Calculations on the (101) surface of TaP4 in P4/mmm (10.8 Å film) with r2SCAN meta-GGA (remark: doubtful: it includes the strain energy of another functional's geometry) yield an E_surf of 0.78 J m⁻². With DFT-LDA, we obtain for the (001) surface of TiGeSi in C2/c (10.8 Å film) (remark: doubtful: it includes the strain energy of another functional's geometry) an E_surf of 2.05 J m⁻². Calculations on the (010) surface of ZnMgO2 in Pmc21 (thickness t = 16.8 Å) with DFT (PBEsol) yield an E_surf of 1.31 J m⁻². With MACE-MPA-0 (machine-learned potential), we obtain for the (010) surface of SnCa2O4 in Pbam (thickness t = 9.7 Å) an E_surf of 1.29 J m⁻². Calculations on the (100) surface of Ni2MnGa in I4/mmm (7.5 Å film) with DFT (PBE) (remark: doubtful: it includes the strain energy of another functional's geometry) yield an E_surf of 1.96 J m⁻². With LDA (VWN), we obtain for the (001) surface of B1 AlAs (thickness t = 5.2 Å) (remark: doubtful: it includes the strain energy of another functional's geometry) an E_surf of 0.55 J m⁻². With SevenNet-0 (machine-learned potential), we obtain for the (11-20) surface of MgSiN2 in P3m1 (6.2 Å film) an E_surf of 1.01 J m⁻². Calculations on the (010) surface of SnHfO4 in Cmmm (thickness t = 10.2 Å) with DFT (PBEsol) yield an E_surf of 1.38 J m⁻². Calculations on the (100) surface of t-ZrO2 (thickness t = 7.2 Å) with DFT (PBEsol) (remark: doubtful: it includes the strain energy of another functional's geometry) yield an E_surf of 1.06 J m⁻². Measurements on ZrO2 (tetragonal, P42/nmc) find a mean surface energy of 0.9 J/m² (nanostructure, surface enthalpy, nanocrystalline samples, area from XRD crystallite size, oxide melt solution calorimetry). With DFT-LDA, we obtain for the (0001) surface of hexagonal close-packed Mg (thickness t = 7.7 Å) (remark: doubtful: it includes the strain energy of another functional's geometry) an E_surf of 0.65 J m⁻². Experiment gives Mg (P63/mmc) a mean surface energy of 0.79 J/m². With DFT (PBE), we obtain for the (110) surface of fcc Ca in Fm-3m (thickness t = 17.4 Å) an E_surf of 0.54 J m⁻². With PET-MAD-S 1.6 (machine-learned potential), we obtain for the (010) surface of NbZrHfN3 in Imm2 (thickness t = 4.5 Å) an E_surf of 1.37 J m⁻². With MACE-MPA-0 (machine-learned potential), we obtain for the (11-20) surface of ilmenite-type MgGeO3 in R-3 (4.9 Å film) an E_surf of 1.15 J m⁻². Calculations on the (010) surface of InGa2N3 in Imm2 (15.0 Å film) with DFT (PBE) yield an E_surf of 1.57 J m⁻². With PW91, we obtain for the (010) surface of PdRuGe2 in Pmn21 (thickness t = 11.6 Å) (remark: doubtful: it includes the strain energy of another functional's geometry) an E_surf of 1.85 J m⁻². With SevenNet-l3i5 (machine-learned potential), we obtain for the (100) surface of CdKSb in P4/nmm (thickness t = 9.6 Å) an E_surf of 0.23 J m⁻².